First-principles data

compound & symmetry & theory & r2SCAN full-QHA average linear CTE at 300 K [×10⁻⁶ K⁻¹] & degree of cancellation of the positive thermal expansivity contribution by negative-γ phonon modes at T = 300 K (r2SCAN meta-GGA) [%] & lab value \\
\hline
Ta5N6 & P6322 & r2SCAN meta-GGA & 5.7 & 0.00 & - \\
hematite (ferric oxide) & - & r2SCAN meta-GGA & 8.3 & 0.00 & linear thermal expansion coefficient = 9.4 10⁻⁶/K (hematite, mean coefficient) \\